Calculated properties

Formula & System & Method & Transition level above valence band (+2/+1) [eV] & Transition level below conduction band (+2/+1) [eV] \\
\hline
gallium(III) nitride & substitutional Ge on the Ga site complexed with substitutional C on the Ga site (GeGa–CGa) & HSE06 & 2.59 & 0.61 \\